First-principles data

Formula, System, Functional, Remark, Result
perovskite cell of 8 SrTiO3 units with 5 of its strontium atoms replaced by calcium, "one quasi-random cell, stress-free, space group Pm", r²SCAN+rVV10, not checked against measurements, average Sr bond length 2.638 angstrom; shortest nearest-neighbour bond length at Sr sites 2.460 angstrom; effective coordination number of Sr 9.4; max. Sr displacement from ideal site 0.07 angstrom; average Ca bond length 2.524 angstrom; shortest nearest-neighbour bond length at Ca sites 2.368 angstrom
perovskite SrTiO3 with 1 Mg for Ti and 2 La for Sr in 4 formula units, "lowest arrangement found, stress-free, space group P1", r²SCAN+rVV10, not checked against measurements, average Sr bond length 2.714 angstrom; shortest nearest-neighbour bond length at Sr sites 2.503 angstrom; effective coordination number of Sr 10.0; max. Sr displacement from ideal site 0.07 angstrom; average La bond length 2.622 angstrom; shortest nearest-neighbour bond length at La sites 2.410 angstrom
perovskite polymorph of SrHfO3, "space group 62 (Pnma), zero-stress equilibrium geometry", r²SCAN+rVV10, not checked against measurements, average Sr bond length 2.687 angstrom; effective coordination number of Sr 8.2; average Hf bond length 2.078 angstrom; effective coordination number of Hf 6
perovskite SrTiO3 with 4 Ca for Sr in 8 formula units, "one quasi-random cell, (111) film at 0% biaxial strain, space group P1", r²SCAN+rVV10, not checked against measurements, average Sr bond length 2.678 angstrom; shortest nearest-neighbour bond length at Sr sites 2.460 angstrom; effective coordination number of Sr 10.3; max. Sr displacement from ideal site 0.15 angstrom; average Ca bond length 2.512 angstrom; shortest nearest-neighbour bond length at Ca sites 2.367 angstrom
perovskite polymorph of SrSnO3, "P21/m phase, (001) film, biaxial strain of -2%", r²SCAN+rVV10, not checked against measurements, average Sr bond length 2.656 angstrom; shortest nearest-neighbour bond length at Sr sites 2.468 angstrom; effective coordination number of Sr 8.4; max. Sr displacement from ideal site 0.13 angstrom; average Sn bond length 2.041 angstrom; shortest nearest-neighbour bond length at Sn sites 2.022 angstrom
8-formula-unit SrHfO3 perovskite supercell with 1 Al substituted for Hf and 1 F for O, "lowest-energy configuration found, zero stress, space group P1", r²SCAN+rVV10, not checked against measurements, average Sr bond length 2.708 angstrom; shortest nearest-neighbour bond length at Sr sites 2.481 angstrom; effective coordination number of Sr 8.8; max. Sr displacement from ideal site 0.15 angstrom; average Hf bond length 2.068 angstrom; shortest nearest-neighbour bond length at Hf sites 1.969 angstrom
perovskite SrTiO3 supercell of 8 formula units with 1 Ti replaced by Zn and another 2 by Nb, "lowest-energy configuration found, zero stress, space group P1", r²SCAN+rVV10, not checked against measurements; functionals give different space groups, average Sr bond length 2.735 angstrom; shortest nearest-neighbour bond length at Sr sites 2.550 angstrom; effective coordination number of Sr 10.9; max. Sr displacement from ideal site 0.11 angstrom; average Zn bond length 2.064 angstrom; shortest nearest-neighbour bond length at Zn sites 2.051 angstrom
8-formula-unit SrTiO3 perovskite supercell with 1 Y substituted for Sr and 1 Al for Ti, single quasirandom supercell with P1 symmetry at zero stress, r²SCAN+rVV10, not checked against measurements, average Sr bond length 2.695 angstrom; shortest nearest-neighbour bond length at Sr sites 2.518 angstrom; effective coordination number of Sr 10.8; max. Sr displacement from ideal site 0.10 angstrom; average Y bond length 2.497 angstrom; shortest nearest-neighbour bond length at Y sites 2.357 angstrom
perovskite polymorph of SrTiO3, "+3% biaxially strained (111) film, Cc structure", r²SCAN+rVV10, not checked against measurements, average Sr bond length 2.770 angstrom; shortest nearest-neighbour bond length at Sr sites 2.638 angstrom; effective coordination number of Sr 11.3; max. Sr displacement from ideal site 0.15 angstrom; average Ti bond length 1.950 angstrom; shortest nearest-neighbour bond length at Ti sites 1.865 angstrom
perovskite cell of 8 SrTiO3 units with 4 of its titanium atoms replaced by hafnium, "one quasi-random cell, stress-free, space group Cc", r²SCAN+rVV10, not checked against measurements, average Sr bond length 2.727 angstrom; shortest nearest-neighbour bond length at Sr sites 2.471 angstrom; effective coordination number of Sr 9.9; max. Sr displacement from ideal site 0.14 angstrom; average Ti bond length 1.954 angstrom; shortest nearest-neighbour bond length at Ti sites 1.855 angstrom
Ruddlesden-Popper Sr4Ti3O10 with 1 Al for Ti and 1 Nb for Ti in 2 formula units, "lowest arrangement found, stress-free, space group Cmmm", r²SCAN+rVV10, not checked against measurements, average Sr bond length 2.705 angstrom; shortest nearest-neighbour bond length at Sr sites 2.472 angstrom; effective coordination number of Sr 10.3; max. Sr displacement from ideal site 0.04 angstrom; average Ti bond length 1.949 angstrom; shortest nearest-neighbour bond length at Ti sites 1.912 angstrom
perovskite SrHfO3 with 1 Sc for Hf and 1 Nb for Hf in 8 formula units, "lowest arrangement found, stress-free, space group P-1", r²SCAN+rVV10, not checked against measurements, average Sr bond length 2.691 angstrom; shortest nearest-neighbour bond length at Sr sites 2.500 angstrom; effective coordination number of Sr 8.4; max. Sr displacement from ideal site 0.18 angstrom; average Hf bond length 2.075 angstrom; shortest nearest-neighbour bond length at Hf sites 2.055 angstrom
4-formula-unit SrTiO3 perovskite supercell with 1 La substituted for Sr and 1 Al for Ti, "lowest-energy configuration found, (001) film under -3% biaxial strain, space group P2", r²SCAN+rVV10, not checked against measurements; for one orientation of the dopants, average Sr bond length 2.662 angstrom; shortest nearest-neighbour bond length at Sr sites 2.555 angstrom; effective coordination number of Sr 10.8; max. Sr displacement from ideal site 0.10 angstrom; average La bond length 2.624 angstrom; shortest nearest-neighbour bond length at La sites 2.509 angstrom
Ruddlesden-Popper-type Sr4Ti3O10, "stress-free, space group Cmce", r²SCAN+rVV10, not checked against measurements; its symmetry isn't settled, average Sr bond length 2.705 angstrom; shortest nearest-neighbour bond length at Sr sites 2.474 angstrom; effective coordination number of Sr 10.3; max. Sr displacement from ideal site 0.02 angstrom; average Ti bond length 1.951 angstrom; shortest nearest-neighbour bond length at Ti sites 1.946 angstrom